Simulation summary

With TASK, we obtain for CrGeO₄ (#113) (lattice parameters set to MoGeO₄ values) a D(E) averaged from about 0.4 eV below to about 0.4 eV above EF of 0.248 states/eV per atom, a degree of spin polarisation around EF of 99.54 % and a max. atomic spin moment ms of 2.607 μB. With DFT-PBEsol, we obtain for Rh₂CuSe₄ (#227) ((100)-plane biaxial strain: -2.25%) a D(E) averaged from about 0.4 eV below to about 0.4 eV above EF of 0.430 states/eV per atom, a strain energy per atom of 6.374 meV per atom and an avg. in-plane stress (+ = tension) of -2.558 GPa. With rev-vdW-DF2, we obtain for Mo₂V₂SeTe₇ (#156) a D(E) averaged from about 0.4 eV below to about 0.4 eV above EF of 0.393 states/eV per atom, a degree of spin polarisation around EF of -8.99 % and a max. atomic spin moment ms of 0.843 μB. Calculations on Fe4CoNi15 (P4/mmm) (-2% uniaxial strain along [110]) with HISS yield a D(E) averaged from about 0.4 eV below to about 0.4 eV above EF of 0.181 states/eV per atom, a degree of spin polarisation around EF of 3.01 % and a max. atomic spin moment ms of 3.586 μB. Calculations on IrTi (#51) with DFT-r2SCAN yield a D(E) averaged from about 0.4 eV below to about 0.4 eV above EF of 0.762 states/eV per atom. Calculations on Sn3CdO4 (R-3m) with DFT-PBEsol yield a D(E) averaged from about 0.4 eV below to about 0.4 eV above EF of 0.166 states/eV per atom. With DFT-HSE06, we obtain for YBa2Ag3O6 (P4/mmm) (at 8 GPa) a D(E) averaged from about 0.4 eV below to about 0.4 eV above EF of 0.078 states/eV per atom. Calculations on MnFeCo2Ni6 (P21/m) with DFT-r2SCAN yield a D(E) averaged from about 0.4 eV below to about 0.4 eV above EF of 0.763 states/eV per atom, a degree of spin polarisation around EF of -58.60 % and a max. atomic spin moment ms of 3.619 μB. Calculations on Mn5NiCo6 (Cmmm) with DFT-r2SCAN yield a D(E) averaged from about 0.4 eV below to about 0.4 eV above EF of 0.909 states/eV per atom, a degree of spin polarisation around EF of -1.88 % and a max. atomic spin moment ms of 3.297 μB. With AM05, we obtain for VSiC2 (P3m1) (+1% uniaxial strain along [11-20]) a D(E) averaged from about 0.4 eV below to about 0.4 eV above EF of 0.399 states/eV per atom. With DFT-PBEsol, we obtain for Sn₈PtNi₇ (#164) (uniaxial strain ε = -1.5% along [11̄00]) a D(E) averaged from about 0.4 eV below to about 0.4 eV above EF of 0.456 states/eV per atom, a strain energy per atom of 1.332 meV per atom and a uniaxial stress (+ tensile, − compressive) of -1.692 GPa. With DFT-PBEsol, we obtain for V₂Hf₃O₁₀ (#166) a D(E) averaged from about 0.4 eV below to about 0.4 eV above EF of 0.303 states/eV per atom, a degree of spin polarisation around EF of 99.96 % and a max. atomic spin moment ms of 0.895 μB.